With DFT (PBEsol), we obtain for tetragonal Ge1 Pd2 Si1 [P4mm] a DOS within ~0.2 eV of EF of 0.250 states/eV per atom and an average electron speed at the Fermi level of 7.511 10⁵ m/s.
Calculations on hexagonal Bi1 Ta1 Te4 [P6̄m2] with DFT-LDA yield a DOS within ~0.2 eV of EF of 0.865 states/eV per atom.
Calculations on MgLuIn3Tl3 [P-4m2] (+1% biaxial strain in the (001) plane, other dimensions held) with r2SCAN meta-GGA yield a DOS within ~0.2 eV of EF of 0.498 states/eV per atom.
With DFT (PBE), we obtain for trigonal Se2 Te4 Ti3 [P3m1] a DOS within ~0.2 eV of EF of 0.420 states/eV per atom.
With r2SCAN meta-GGA, we obtain for orthorhombic Mo1 S6 W1 [Amm2] a DOS within ~0.2 eV of EF of 0.285 states/eV per atom.
With DFT (PBE), we obtain for tetragonal As1 Co1 W1 [P4/nmm] (at the lattice parameters of MnCoAs) a DOS within ~0.2 eV of EF of 0.792 states/eV per atom, a spin polarization near the Fermi level of 8.20 % and a largest single-site spin moment (m_max) of 0.284 Bohr magnetons.
Calculations on tetragonal Ge1 Sn1 [I4̄m2] (pressure: 4 GPa) with DFT (PBEsol) yield a DOS within ~0.2 eV of EF of 0.404 states/eV per atom and an average electron speed at the Fermi level of 13.02 10⁵ m/s.
With DFT (PBE), we obtain for cubic Ba1 Fe2 La1 O6 [Fm3̄m] a DOS within ~0.2 eV of EF of 0.313 states/eV per atom, a spin polarization near the Fermi level of -46.05 % and a largest single-site spin moment (m_max) of 2.724 Bohr magnetons.
Calculations on Hf2Au [I4/mmm] (+1.5% biaxial strain in the (001) plane, other dimensions held) with DFT-LDA yield a DOS within ~0.2 eV of EF of 0.388 states/eV per atom and an average electron speed at the Fermi level of 4.647 10⁵ m/s.
With rSCAN, we obtain for rock-salt YSe [Fm-3m] a DOS within ~0.2 eV of EF of 0.494 states/eV per atom and an average electron speed at the Fermi level of 8.557 10⁵ m/s.
Calculations on L12 Ag₃In (pressure: 20 GPa) with DFT (PBEsol) (remark: doubtful) yield a DOS within ~0.2 eV of EF of 0.255 states/eV per atom.
With DFT (PBEsol), we obtain for rhombohedral C1 Ge1 Nb2 [R3̄m] a DOS within ~0.2 eV of EF of 0.595 states/eV per atom and an average electron speed at the Fermi level of 4.847 10⁵ m/s.
With DFT (PBE), we obtain for fluorite-type nickel disilicide a DOS within ~0.2 eV of EF of 0.298 states/eV per atom, an average electron speed at the Fermi level of 6.910 10⁵ m/s, a Voigt–Reuss–Hill shear modulus of 47.19 GPa, a modulus of elasticity (Hill average) of 127.6 GPa, a stiffness matrix element C11 of 178.8 GPa and a stiffness matrix element C12 of 125.7 GPa.
With PBE+D3(BJ), we obtain for hexagonal Bi1 Se4 V1 [P6̄m2] (applied [112̄0]–[0001] shear of +3%) a DOS within ~0.2 eV of EF of 0.530 states/eV per atom, a spin polarization near the Fermi level of -8.64 %, a largest single-site spin moment (m_max) of 0.989 Bohr magnetons, an E_strain of -0.029 meV atom⁻¹ and a shearing stress (τ) of -0.027 GPa.
Calculations on a two-dimensional crystal of Mo1 Se4 V1 with DFT (PBE) yield a DOS within ~0.2 eV of EF of 0.430 states/eV per atom, a spin polarization near the Fermi level of -26.85 % and a largest single-site spin moment (m_max) of 0.673 Bohr magnetons.
Calculations on a two-dimensional crystal of S4 Sc2 Zn1 (at the lattice parameters of ZnAl₂S₄) with DFT (PBE) yield a DOS within ~0.2 eV of EF of 0.343 states/eV per atom.